formula  method  remark  density (d) [g cm⁻³]  Young modulus [GPa]  cation coordination number (mean)  mean bond length ⟨d⟩ [Å]  E_form [eV/atom]
amorphous 17.6P2O5-31.8SiO2-29.4ZnO-21.2BaO (mol%)  r2SCAN+rVV10  a learned potential made the glass  3.657  50.7  4.83  2.052  -2.65